Computed values

| Formula | Symmetry | Case | Method | Remark | Result |
|---|---|---|---|---|---|
| Sr2Si2S3O3 | Fmmm | - | SevenNet-l3i5 (machine-learned potential) | - | formation enthalpy -1.53 eV atom⁻¹ |
| Sc4Ga2CN | P-3m1, #164 | Ga(Sc)^0 defect (next to 3 C), 32-atom supercell, referenced to the pure elements | r²SCAN | - | defect formation energy 1.91 eV |
| NaPd3Ge2 | Imma | Au substituting for Pd (site 2 of 2), 1 in 18 | GGA-PBEsol | - | electronic DOS in a window of about ±0.4 eV centered on the Fermi energy 0.255 states/eV per atom |
| TaPd | P4/mmm, #123 | (1 0 1) surface plane, 11.5 Å thin film | r2SCAN+SOC | - | electronic DOS in a window of about ±0.2 eV centered on the Fermi energy 0.959 states/eV per atom |
| V2IrC | R3m, #160 | (11-20) surface plane, 5.6 Å thin film | r²SCAN | - | specific surface energy 3.31 J m⁻² |
| Ru3NiAl6 | Amm2, #38 | (0 1 0) surface plane, 8.6 Å thin film | HSE | - | electronic DOS in a window of about ±0.2 eV centered on the Fermi energy 0.310 states/eV per atom |
| AgAl | P4/nmm, #129 | (1 0 0) surface plane, 8.6 Å thin film | r²SCAN | - | specific surface energy 1.07 J m⁻² |
| BiSb2Te4 | R-3m, #166 | freestanding sheet, 2 layers thick | HSE03 | - | work function φ 4.33 eV |
| PdCu2Sn4 | R-3m | - | MACE-MPA-0 (machine-learned potential) | without LO-TO splitting | maximum zone-center phonon frequency (no LO-TO splitting) 169 cm-1 |
| RbK5As2 | P3m1, #156 | - | HSEsol | - | calculated VBM–CBM gap 0.58 eV |
| Ba2SrAl2As4 | C2/m | - | GGA-PBEsol | - | volume per atom 27.3 Å^3/atom |
| TiPtSe3Te | P3m1 | neutral Se-on-Te antisite, 24-atom cell | rVV10 | - | electronic DOS in a window of about ±0.4 eV centered on the Fermi energy 0.505 states/eV per atom |